Simulation summary

Compound & Symmetry & Theory & Formation enthalpy [eV/atom] \\
\hline
Mg-Ag-Zn compound Mg$_{4}$Ag$_{5}$Zn & P4/mmm, no. 123 & DFT-r2SCAN & -0.18 \\
AgScGeS$_{3}$ & Pnma, no. 62 & DFT-r2SCAN & -0.98 \\
Rb4IO5 & I4 & DFT-r2SCAN & -1.23 \\
vanadium gallium silicide V$_{6}$GaSi & Pm$\bar{3}$, no. 200 & DFT-r2SCAN & -0.37 \\
Zr2VRh & P4/mmm & DFT-r2SCAN & -0.46 \\
molybdenum zinc nitride Mo$_{3}$Zn$_{2}$N & P4$_{1}$32, no. 213 & DFT-r2SCAN & -0.20 \\
sodium actinium bismuth sulfide Na$_{3}$Ac$_{2}$BiS$_{6}$ & C2/m, no. 12 & r2SCAN+rVV10 & -1.70 \\
Sc-Hf-Ni compound ScHfNi$_{2}$ & Amm2, no. 38 & DFT-r2SCAN & -0.47 \\